Calculated properties

Sr-doped polar orthorhombic ZrO2 (Pca2₁) with Sr on 6.25% of cation sites and charge-compensating vacancies on 3.12% of O sites, clamped to the polar phase's (111) plane at 0% biaxial strain, in its own lowest orientation, one quasi-random Zr30Sr2O62 cell / r2SCAN+rVV10 / Bader charge of Sr (average): 1.60 e / Bader charge of Zr (average): 2.68 e / Bader charge of O (average): -1.35 e
monoclinic (P21/c) HfO2 with Sr on 3.12% of the cation sites, compensating vacancies on 1.56% of the O sites and uncompensated vacancies on 3.12% of the O sites, stress-free, one quasi-random Hf31SrO61 cell / r2SCAN+rVV10 / Bader charge of Sr (average): 1.52 e / Bader charge of Hf (average): 2.64 e / Bader charge of O (average): -1.36 e